First-principles data

Task: estimate the HSE06 hybrid DFT result for Rh$_{2}$Ge [Pnma, #62].
Answer: calculated band gap 0.00 eV

Q: What does HSE06 hybrid DFT give for a Ga$_{3}$NPSb(11-20) slab [P3m1, #156] (film thickness 3.7 Å)?
A: The calculated band gap is 2.50 eV.